Computed values

GW (G0W0@r2SCAN) predicts that BaAg2Hg2O4 (space group P4/nbm) has a quasiparticle weight at valence top of 0.74 and a quasiparticle weight at conduction bottom of 0.81.
r2SCAN predicts that HgGaAlS₄ (space group I4̄, no. 82) has an electron density of states mass of 0.27 m_e, an effective density of conduction states at 300 K of 3.5e+18 per cm³, a distance to the next conduction band of 1.51 eV, a hole mass of 1.7 m_e, a hole density of states mass of 5.6 m_e and an effective density of valence states at 300 K of 3.3e+20 per cm³.
r2SCAN+U+rVV10 gives Rb₃Ag₂FeCl₉ (space group P3̄m1, no. 164) a nearest neighbours (Fe–Cl) of 2.39 Å, a nearest neighbours (Ag–Cl) of 2.53 Å and a nearest neighbours (Rb–Cl) of 3.49 Å.
r2SCAN+SOC predicts that Tl3Al2(PO4)3 (space group Pnma) has a valence spin splitting of 0.00 meV, a valence spin splitting coefficient α of 0.00 eV Å, a conduction spin splitting of 0.00 meV and a conduction spin splitting coefficient α of 0.00 eV Å.
r2SCAN predicts that La₂Rh₂CuGe₃ (space group Amm2, no. 38) has an elastic constant (C44) of 64.9 GPa, an elastic constant (C55) of 65.4 GPa and an elastic constant (C66) of 79.2 GPa.
r2SCAN+rVV10 gives C₁₂H₈O₄N₂ (space group P1̄, no. 2) an electrons per atom (filled shells, N 2p) of 3.6 and a band centre from the valence band top (filled shells, N 2p) of -3.07 eV.
r2SCAN+rVV10 gives Cs₃Ce₃SnSe₈ (space group R3̄m, no. 166) a magnetisation of 0.051 T and a spin polarisation at Fermi level of 88 %.
r2SCAN+rVV10 gives RbCeHgSe₃ (space group Cmcm, no. 63) an electron density of states mass of 0.28 m_e, an effective density of conduction states at 300 K of 3.8e+18 per cm³, a distance to the next conduction band of its spin of 0.58 eV, a hole density of states mass of 23 m_e, an effective density of valence states at 300 K of 2.7e+21 per cm³ and a distance to the next valence band of its spin of 1.28 eV.
r2SCAN shifted to the HSE06 gap predicts that InPuO₄ (space group Cmmm, no. 65) has a refractive index at 589 nm (along a) of 2.39, a refractive index at 589 nm (along b) of 2.07 and a refractive index at 589 nm (along c) of 2.53.
r2SCAN predicts that Hf₂Ir₂Sn (space group P4/mbm, no. 127) has a mean Bader basin volume (Hf) of 12.7 Å³, a mean Bader basin volume (Ir) of 22.7 Å³ and a mean Bader basin volume (Sn) of 22.5 Å³.
r2SCAN gives MgCu2Al5 (space group Immm) an electrons per atom (filled shells, Cu 3d) of 9.7, a band centre from the Fermi level (filled shells, Cu 3d) of -4.06 eV, an electrons per atom (filled shells, Al 3p) of 2.4 and a band centre from the Fermi level (filled shells, Al 3p) of -4.29 eV.
r2SCAN gives ScNbRu₂ (space group P4/mmm, no. 123) a volume of 15.9 Å³ per atom.
r2SCAN+U gives CaFeP₂O₇ (space group P2₁/c, no. 14) an electron density of states mass of 14 m_e, an effective density of conduction states at 300 K of 1.3e+21 per cm³, a distance to the next conduction band of its spin of 0.05 eV, a hole mass of 19 m_e, a hole density of states mass of 12 m_e and an effective density of valence states at 300 K of 1.1e+21 per cm³.
r2SCAN+U+rVV10 predicts that MnPuCl6 (space group C2/m) has a mean Bader basin volume (Mn) of 11.1 Å³, a mean Bader basin volume (Pu) of 18.0 Å³ and a mean Bader basin volume (Cl) of 30.2 Å³.
r2SCAN+rVV10 predicts that C₁₆H₁₈Br₂N₂NiO₂S₄ (space group P1̄, no. 2) has a formation energy of -0.11 eV per atom.
r2SCAN+rVV10 shifted to the HSE06 gap predicts that C₁₃H₁₈N₄O₂S (space group P1̄, no. 2) has an onset of direct absorption at 1 per μm of 4.42 eV, a calculated onset above band gap of 0.04 eV, an onset of direct absorption at 10 per μm of 4.55 eV, a direct absorption at 589 nm of 0.00 per μm and an efficiency of an ideal solar cell 0.5 μm thick by direct absorption of 0.0 %.
r2SCAN+rVV10 predicts that LaIn₂Bi (space group P4/mmm, no. 123) has a mean Bader charge (La) of 1.31 e, a mean Bader charge (In) of -0.27 e and a mean Bader charge (Bi) of -0.77 e.
r2SCAN+rVV10 predicts that YFe (space group P6₃/mmc, no. 194) has a largest spin moment within a sphere of 1.80 μB.
r2SCAN gives TiTa₆Nb₅ (space group Immm, no. 71) an absorption of a small sphere in water (400 to 700 nm) of 17 μm²/μm³ and an absorption of a small sphere in water (700 to 1350 nm) of 3.6 μm²/μm³.
r2SCAN predicts that Ca₃Ni₂Ge₇ (space group Cmmm, no. 65) has an absorption of a small sphere in water (400 to 700 nm) of 17 μm²/μm³ and an absorption of a small sphere in water (700 to 1350 nm) of 4.9 μm²/μm³.
r2SCAN predicts that EuYbH₂Br₂ (space group P4mm, no. 99) has a magnetisation of 0.67 T.
r2SCAN gives Sc₃OsC₃ (space group Cmcm, no. 63) a formation energy of -0.57 eV per atom.
r2SCAN+U predicts that CrVO₃ (space group P1, no. 1) has a mean Bader basin volume (Cr) of 7.7 Å³, a mean Bader basin volume (V) of 7.8 Å³ and a mean Bader basin volume (O) of 11.4 Å³.
r2SCAN predicts that Ca2Pd2Cd (space group Immm) has a shear modulus of 24.7 GPa, a Young's modulus of 65.7 GPa, a Poisson ratio of 0.33, a density of 5.95 g/cm³, a hydrostatic bulk modulus of 63.0 GPa and a universal anisotropy index of 0.44.
r2SCAN gives Ca2Ni3Ge2 (space group C2/m) a formation energy of -0.44 eV per atom.
r2SCAN+rVV10 predicts that K₂LiLuSb₂ (space group Ibam, no. 72) has an electrons per atom (filled shells, K 3p) of 6.0, a band centre from the valence band top (filled shells, K 3p) of -14.59 eV, an electrons per atom (filled shells, Lu 5d) of 2.0, an electrons per atom (filled shells, Lu 4f) of 14, a band centre from the valence band top (filled shells, Lu 4f) of -4.85 eV and an electrons per atom (filled shells, Sb 5s) of 1.6.
r2SCAN gives Mg₆PtSn₂ (space group Immm, no. 71) a formation energy of -0.35 eV per atom.
r2SCAN predicts that Ti₂FeIr₂AuAl₂ (space group P4̄m2, no. 115) has a sizes of spin moments (with spin-orbit coupling, Fe) of 2.10 μB.
r2SCAN predicts that TiTaB (space group Cmcm, no. 63) has an absorption of a small sphere in water (400 to 700 nm) of 12 μm²/μm³ and an absorption of a small sphere in water (700 to 1350 nm) of 5.8 μm²/μm³.
r2SCAN gives Fe₃Rh₄Ge (space group P4/mmm, no. 123) a permittivity at 633 nm (ε1) of 1.3 and a permittivity at 633 nm (ε2) of 36.
r2SCAN+U gives Sr₃CoSb₂O₉ (space group C2/m, no. 12) a density of 6.13 g/cm³.
r2SCAN+rVV10 predicts that K₂NaAlBi₂ (space group Ibam, no. 72) has a formation energy of -0.49 eV per atom.